First-principles data

According to PBEsol+SOC, In3Al3Sb2As4 [P3m1] (at 2 GPa) (remark: doubtful: the gap is so narrow that the bands may be crossed or inverted) has a calculated E_gap of 0.02 eV.

At the BEEF-vdW level, CaLaPd [Cmcm] shows a calculated E_gap of 0.00 eV.

At the HSE06 hybrid DFT level, InGaB2N4 [I-42m] (P = 1.5 GPa) shows a calculated E_gap of 3.33 eV.

At the HSE06 hybrid DFT level, Sr2Mg4Pt2SnPb [Amm2] shows a calculated E_gap of 0.00 eV.